compound & symmetry & case & functional & result \\
\hline
LaPS & Pnma & - & r2SCAN meta-GGA & bulk modulus 73 GPa \\
Si$_3$As$_4$ & P$\bar{4}$3m & temperature: 600, carriers: holes, doping: 19 & AMSET, without screening, in r2SCAN with spin-orbit coupling & mobility of holes at 600 K by AMSET 117 cm²/(V s); Seebeck coefficient with 10¹⁹ holes per cm³ at 600 K by AMSET 509 μV/K; peak power factor with holes at 600 K by AMSET 125.6 μW/(cm K²) \\
LaAgTe2 & P21/c & (011) surface & r2SCAN meta-GGA & surface energy 0.39 J/m² \\
calcium metaniobate & Cmcm & - & HSE06 hybrid DFT & magnetic moment 0.00 μB per atom \\
SrPd$_2$Si$_2$ & I4/mmm & - & r2SCAN meta-GGA & density 6.37 g/cm³; energy above competing phases -14 meV/atom; states at Fermi level 0.54 per eV per atom \\
Pr$_2$Cu$_5$Al$_5$ & Pmmm & - & r2SCAN meta-GGA & bulk modulus 105 GPa \\
sphalerite (zinc monosulfide) & - & temperature: 600, bands: hse06, carriers: electrons, doping: 19 & derived from AMSET without the carriers' screening of phonons (r2SCAN's bands fitted to HSE06's, with spin-orbit coupling), and from the phonons' Boltzmann equation (r2SCAN+rVV10) & peak figure of merit with electrons at 600 K for the lattice scaled from 300 K 0.0137 \\
Na2Sr4N & I41/amd & - & r2SCAN meta-GGA & density 2.61 g/cm³; energy above competing phases 45 meV/atom; cohesive energy 2.27 eV/atom; states at Fermi level 0.63 per eV per atom \\